{"formula": "lanthanum-doped wurtzite AlN (16.7% of cation sites)", "case": "(0001) film at 0% biaxial strain, one quasi-random Al40La8N48 cell, lowest unconstrained path found for polarization reversal in 48 formula units", "xc": "PBEsol", "remark": "not checked against measurements", "switching barrier [meV per formula unit]": 44.7}